DFT results

[HSE] zinc-blende SiGe (F-43m), vacancy of Ge, an ordered alloy, charge -1, spin 1/2, about Cs symmetry, nucleus: Ge with 4 Si at 2.40 to 2.46 Å, 2.46 Å from the atom with the most spin (remark: a lower, rearranged state exists; the state is in doubt; the ground state is unsure; the isotropic part lacks core polarization): principal ⁷³Ge hyperfine value (smallest in size) = -17.2 MHz, principal ⁷³Ge hyperfine value (middle in size) = -17.9 MHz, principal ⁷³Ge hyperfine value (largest in size) = -25.9 MHz